First-principles data

When AlN (hexagonal, P63mc) with 2.78% Te occupancy on the N site (1.3×10²¹ cm⁻³) (neutral dopant superlattice, lattice fixed at the undoped r2SCAN value, Cs site, without SOC) is calculated with HSE06 on r2SCAN geometries (remark: not checked against measurements; the valence band edge is ill-defined), the calculated band center of the lowest spin-minority impurity band in the band gap, measured from the valence band maximum is 0.32 eV, the calculated lower edge of the lowest minority-spin in-gap impurity band relative to the VBM is 0.22 eV, the calculated E_top − E_VBM of the lowest minority-spin in-gap impurity band is 0.58 eV, the occupancy of the lowest minority-spin impurity band in the band gap is 100 %, the share on Te of the lowest minority-spin impurity band in the gap is 46 % and the neighbor-atom character around Te of the lowest in-gap impurity band in the minority-spin channel is 8 %.

We ran LAK on r2SCAN geometries on 4H-SiC (P63mc) doped with vanadium to 1.3×10²¹ cm⁻³ (2.78% of the carbon sites) (neutral charge state, periodic dopant images, hexagonal site coordinated by 4 Si, cell held at the pristine r2SCAN lattice, point symmetry m (Cs), SOC neglected) (remark: not checked against measurements; another form is close in energy, and other methods may prefer it) and found that its calculated band center of the lowest spin-minority impurity band in the band gap, measured from the valence band maximum is 0.66 eV, its calculated lower edge of the lowest minority-spin in-gap impurity band relative to the VBM is 0.58 eV, its calculated E_top − E_VBM of the lowest minority-spin in-gap impurity band is 0.72 eV, its occupancy of the lowest minority-spin impurity band in the band gap is 100 %, its share on V of the lowest minority-spin impurity band in the gap is 44 % and its neighbor-atom character around V of the lowest in-gap impurity band in the minority-spin channel is 24 %.

We ran LAK on r2SCAN geometries on cubic BN (F-43m) with a 1.56% Ge fraction on the N sublattice (1.3×10²¹ cm⁻³) (ordered doping, neutral 3m-symmetry centers, lattice parameters constrained to undoped r2SCAN values, excluding spin-orbit coupling) (remark: not checked against measurements; another form is close in energy, and other methods may prefer it) and found that its calculated band center of the lowest spin-minority impurity band in the band gap, measured from the valence band maximum is 1.89 eV, its calculated lower edge of the lowest minority-spin in-gap impurity band relative to the VBM is 1.72 eV, its calculated E_top − E_VBM of the lowest minority-spin in-gap impurity band is 2.13 eV, its occupancy of the lowest minority-spin impurity band in the band gap is 100 %, its share on Ge of the lowest minority-spin impurity band in the gap is 35 % and its neighbor-atom character around Ge of the lowest in-gap impurity band in the minority-spin channel is 29 %.